single Zr adatom on a free-standing pristine GaSe monolayer, at the transition state for passing through / r2SCAN+rVV10 / deformation energy of the sheet: 4.08 eV